r2SCAN gives a film of BiPt on amorphous HfSiO4 (remark: a learned potential made the glass; this method failed a lab check: effective work function on HfO₂) an effective work function of 4.31 eV.
r2SCAN predicts that a film of Al3Cd on amorphous Al2O3 (remark: a learned potential made the glass; this method failed a lab check: effective work function on HfO₂) has an effective work function of 3.61 eV.
r2SCAN gives a film of Hf on amorphous HfSiO4 (remark: a learned potential made the glass; this method failed a lab check: effective work function on HfO₂) an effective work function of 3.84 eV.
r2SCAN gives a film of Pd3Ta on amorphous ZrO2 (remark: a learned potential made the glass; this method failed a lab check: effective work function on HfO₂) an effective work function of 4.37 eV.
r2SCAN predicts that a film of Rh3Ti on amorphous ZrO2 (remark: a learned potential made the glass; this method failed a lab check: effective work function on HfO₂) has an effective work function of 4.52 eV.
r2SCAN predicts that a film of MgRu on amorphous SiO2 (remark: a learned potential made the glass) has an effective work function of 3.26 eV, a work function of the parted electrode of 3.21 eV and a unrelaxed work of separation of 1.31 J/m².
r2SCAN predicts that a film of PtW on amorphous HfO2 (remark: a learned potential made the glass; this method failed a lab check: effective work function on HfO₂) has an effective work function of 4.34 eV.
r2SCAN predicts that a film of InIr on amorphous Al2O3 (remark: a learned potential made the glass; this method failed a lab check: effective work function on HfO₂) has an effective work function of 4.23 eV.
r2SCAN gives a film of Hf3Sr on amorphous HfO2 (remark: a learned potential made the glass; this method failed a lab check: effective work function on HfO₂) an effective work function of 3.27 eV.
r2SCAN gives Pt3Rh on amorphous HfO2 (remark: a learned potential made the glass; this method failed a lab check: effective work function on HfO₂) an effective work function of 5.06 eV.
r2SCAN predicts that a film of Ca3Ir on amorphous ZrO2 (remark: a learned potential made the glass; this method failed a lab check: effective work function on HfO₂) has an effective work function of 3.57 eV.
r2SCAN predicts that a film of PtZr on amorphous Al2O3 (remark: a learned potential made the glass; this method failed a lab check: effective work function on HfO₂) has an effective work function of 3.92 eV.
r2SCAN gives a film of AuMo on amorphous Al2O3 (remark: a learned potential made the glass; this method failed a lab check: effective work function on HfO₂) an effective work function of 4.46 eV.
r2SCAN gives a film of Ca3Pt on amorphous SiO2 (remark: a learned potential made the glass) an effective work function of 2.90 eV and a work function of the parted electrode of 2.70 eV.
r2SCAN gives a film of La on amorphous HfSiO4 (remark: a learned potential made the glass; this method failed a lab check: effective work function on HfO₂) an effective work function of 3.73 eV.
r2SCAN predicts that a film of PtSr on amorphous Al2O3 (remark: a learned potential made the glass; this method failed a lab check: effective work function on HfO₂) has an effective work function of 3.35 eV.
r2SCAN gives a film of PtRe on amorphous SiO2 (remark: a learned potential made the glass) an effective work function of 4.65 eV, a work function of the parted electrode of 4.95 eV and a unrelaxed work of separation of 0.497 J/m².
r2SCAN gives a film of CoPt on amorphous ZrO2 (remark: a learned potential made the glass; this method failed a lab check: effective work function on HfO₂) an effective work function of 4.81 eV.
r2SCAN gives a film of AlPt on amorphous HfO2 (remark: a learned potential made the glass; this method failed a lab check: effective work function on HfO₂) an effective work function of 4.12 eV.
r2SCAN gives a film of BaPt on amorphous Al2O3 (remark: a learned potential made the glass; this method failed a lab check: effective work function on HfO₂) an effective work function of 3.35 eV.
r2SCAN predicts that a film of Ca3Y on amorphous HfO2 (remark: a learned potential made the glass; this method failed a lab check: effective work function on HfO₂) has an effective work function of 3.24 eV.
r2SCAN predicts that Pt on amorphous HfSiO4 (remark: a learned potential made the glass; this method failed a lab check: effective work function on HfO₂) has an effective work function of 5.32 eV.
r2SCAN predicts that a film of CaLa on amorphous SiO2 (remark: a learned potential made the glass) has an effective work function of 3.12 eV and a work function of the parted electrode of 2.70 eV.
r2SCAN gives AgSn on amorphous HfO2 (remark: a learned potential made the glass; this method failed a lab check: effective work function on HfO₂) an effective work function of 4.23 eV.